Simulation summary

PBEsol predicts that a (112̄0)-oriented rhombohedral Ga₂NP surface (R3m, no. 160) (5.3 Å thick film) (remark: doubtful: it includes the strain energy of another functional's geometry) has a surface energy of 0.84 J/m2.

PBE predicts that a Bi_Si center (site 2 of 2) in tetragonal strontium niobium ruthenium silicide SrNbRu₂Si₂ (P4mm, no. 99) (doped with 12.5% bismuth) has a lattice constant a of 4.123 Å, a lattice constant c of 7.178 Å, a mean distance from the doped site to its 4 nearest neighbours of 2.915 Å and a change in volume per atom of 1.261 %.

PET-OMat-S (machine-learned potential) gives MnNiTe2 (R-3m) (remark: without LO-TO splitting) a top optical phonon of 160 cm-1.

PBE gives the (110) surface of ZrTiCu2 (P4/mmm) (8.9 Å film) a net moment of 0.07 μB/atom.

r2SCAN gives a neutral Sn vacancy in stannite Cu2CdSnSe4 (I-42m) (32-atom cell) (remark: doubtful: the moment doesn't fit the electron count, so bands are partly filled on this k-mesh) a net spin moment of the cell of 0.626 μB and a largest spin moment on one atom of 0.035 μB.

LDA predicts that a (112̄0)-oriented trigonal Zn₄SSe₂Te surface (P3m1, no. 156) (6.0 Å thick film) has an ionization energy of 5.94 eV.

PBEsol predicts that a (1 0 0)-oriented tetragonal In₃P₂Sb surface (I4̄m2, no. 119) (6.5 Å thick film) has an electron affinity of 4.63 eV.

rev-vdW-DF2 predicts that a freestanding sheet of rhombohedral SnCdSSe (R3m, no. 160) (1-layer-thick film) (remark: doubtful) has an electron affinity of 4.74 eV.

PBE predicts that a (0 1 0)-oriented monoclinic gallium aluminum nitride GaAlN₂ surface (Cm, no. 8) (6.3 Å thick film) has a surface energy of 1.91 J/m2.

PBE+U predicts that a (0 1 0)-oriented surface of brookite (TiO₂) (13.8 Å thick film) (remark: doubtful: it includes the strain energy of another functional's geometry) has a surface energy of 1.11 J/m2. In the lab, TiO2 (brookite, Pbca) shows a mean surface energy of 1 J/m² (calorimetry).

rev-vdW-DF2 gives a sheet of 1T-PtSe2 (P-3m1) (2 layers) a calculated smallest direct gap of 0.794 eV.

LDA+U predicts that a (0 0 1)-oriented surface of karrooite (MgTi₂O₅) (10.0 Å thick film) has a calculated smallest direct gap of 2.983 eV. In the lab, bulk MgTi2O5 (pseudobrookite, Cmcm) shows a band gap of 3.4 eV.